Calculated properties

formula; space group; case; theory; remark; isotropic ²⁷Al HFCC [MHz]; ²⁷Al anisotropic hyperfine constant b (A∥ = a + 2b) [MHz]
wurtzite aluminum nitride; P6_3mc; iridium substitutional on aluminum (Ir_Al), charge -1, spin 3/2, about C3v symmetry, nucleus: Al with 4 N at 1.89 Å, 5.12 Å from the atom with the most spin; r2SCAN on HSE06 geometries; the isotropic part lacks core polarization; 3.34; 0.38
sapphire (aluminum oxide); -; lanthanum–oxygen defect pair (La_Al–O_i), charge -1, spin 1/2, about C1 symmetry, nucleus: Al with 7 O at 1.84 to 2.12 Å, 1.85 Å from the atom with the most spin; DD-PBE0 on HSE06 geometries; "this charge is never the stable one; the isotropic part lacks core polarization"; -32.9; 1.31